PBEsol ΔSCF on r²SCAN+rVV10 geometries run on hydroxylated monoclinic HfO2(-111), with 2.3 terminal OH and 2.3 bridging OH per nm², surface Hf atom (bonded to 6 O, and to Cl of the adsorbate; 1.7 Å below the adsorbate-free surface's top heavy atom) beside reacted SiH3Cl (split into SiH3 (on Hf and O) and Cl (on Hf)), coverage 0.76 per nm² (remark: its lab check passed, but had no case like this; its calibration, in a metal, may not carry over; other products may be lower; less sure for a transition metal in a compound) finished: Hf 4f7/2 binding energy (referenced to the vacuum level of the adsorbate-free surface, calibrated to one measured line) = 21.06 eV